Compound, Space group, System, Theory, Dilute heat of solution of Os [eV], Heat of solution of osmium at its solubility limit [eV], Os impurity relaxation volume Ω_rel [Å3]
Hf6ScN8, "Fm-3m, No. 225", Os at infinite dilution, r2SCAN meta-GGA, 2.02, 2.02, -3.7
D022 titanium trialuminide, "I4/mmm, No. 139", Os at infinite dilution, r2SCAN meta-GGA, -1.22, 0.86, -8.1
ZrHf5N5, "C2/m, No. 12", Os at infinite dilution, r2SCAN meta-GGA, 2.85, 4.03, -5.6
iron disilicide (FeSi2), "P4/mmm, No. 123", Os at infinite dilution, r2SCAN meta-GGA, -0.38, 1.06, 8.3